Calculated properties

missing O atom near the interface of a Si₄O₅N₂ film on Si(001), 4.7 Å into the amorphous Si4O5N2 from interface 1, total charge 0, reaction: among the atoms of Si-Si + HF, a step that breaks F-H and forms Si-H and Si-F
functional: HISS
remark: one path at one site in one model; the products have a lower arrangement; not checked against measurements
ΔEFS vs. neutral site + HF(g): -4.09 eV

V_O near the SiO₂/Si₀.₅Ge₀.₅(001) interface, Si₀.₅Ge₀.₅ strained to Si, 2.0 Å into the amorphous SiO2 from interface 1, total charge 0, reaction: Si-Si + HF → Si-F + H-Si
functional: HSE06
remark: one path at one site in one model; an end point may not be fully relaxed; the path dips below its end; the products have a lower arrangement; not checked against measurements
ΔEFS vs. neutral site + HF(g): -0.54 eV